When a Ge substitutional on S in zinc blende CdS (space group F-43m, #216) is calculated with HSE06, the Ge–S nearest-neighbour bond length for charge +4 is 2.37 Å, the distance of the Ge atom from the lattice site, charge +4 is 2.21 Å, the Ge–S nearest-neighbour bond length for charge +2 is 2.39 Å, the distance of the Ge atom from the lattice site, charge +2 is 1.69 Å, the Ge–Cd nearest-neighbour bond length for charge 0 is 2.57 Å and the distance of the Ge atom from the lattice site, charge 0 is 0.08 Å.